Calculated properties

VNbCu2O6 (space group R3, rhombohedral) / PET-OMat-S+D3(BJ) (machine-learned potential) (remark: doubtful: the cell and its end members may not have kept one structure) / energy of mixing from CuVO3 and CuNbO3 in the R-3 structure: -5.965 meV/atom